Simulation summary

Crystal & Space group & Functional & Result \\
\hline
HfTi2Pd9 & P4/mmm & r2SCAN meta-GGA & spin contribution to the total magnetic moment with SOC 0.13 μB per formula unit \\
Y2Au3Al4Sn & P-4m2, tetragonal & r2SCAN meta-GGA & cell volume per atom 20.1 A^3/atom \\